orthorhombic Ga12Sn5SiO30 (space group Amm2) was studied in r²SCANh, where its magnetization M equals 0.00 μB/atom.

Within r²SCANh, delafossite LaCuO2 is found to have a magnetization M of 0.00 μB/atom.